Formula, Symmetry, Case, Method, Remark, Result
Pd3Se4, C2/m, uniaxial strain ∥ [100]: -1.5%, GGA-PBEsol, -, volume per atom 18.8 A^3/atom
GaInLi2Se2Te2, Aem2, -, PET-OMAD-S+D3(BJ) (machine-learned potential), -, modulus of rigidity (Hill average) 11.10 GPa; E_Hill 29.69 GPa; maximum phonon frequency at Γ (simulation cell) 402.2 1/cm; energy relative to the ordered C2 structure 36.51 meV atom⁻¹; Poisson's ratio from the Hill-averaged bulk and shear moduli 0.338; polycrystalline longitudinal sound velocity 3.055 km s⁻¹
TaV7, I4/mmm, -, GGA-PBEsol, -, volume per atom 13.6 A^3/atom
ytterbium oxide selenide, P-3m1, at 3 GPa, GGA-PBEsol, -, bulk modulus B0 144 GPa
ZnCo2Sc3, P4/mmm, -, r²SCAN, -, total magnetic moment per atom 0.10 μB per atom
Mo2NbTiO6, R3, -, PET-OMat-S (machine-learned potential), doubtful: it relaxed to a cell whose proportions differ from the given one's by over 8%, volume per atom 11.8 A^3/atom
GaCu3, Pm-3m, -, HISS, -, bulk modulus B0 128 GPa
Zn5Mo, P-62m, -, GGA-PBEsol, -, min. optical phonon freq. at Γ (imag. as negative) 110.4 1/cm
AlGa2Sb2As, C222_1, -, GGA-PBEsol, -, min. optical phonon freq. at Γ (imag. as negative) 54.33 1/cm
V3ZrS5Te3, P3m1, -, SCAN+rVV10, -, DOS near EF (about ±0.4 eV) 0.393 states/eV per atom; near-EF spin polarization 25.34 %; largest on-site spin moment 1.252 μ_B
MnCN2, P63/mmc, -, PBEsol+DMFT, not the ground state, largest long-lived d-shell local moment in the paramagnetic state 4.776 μ_B; largest instantaneous d-shell moment m_inst 4.799 μ_B
TiNi, P31m, uniaxial strain ∥ [0001]: +1%, GGA-PBEsol, -, total magnetic moment per atom 0.00 μB per atom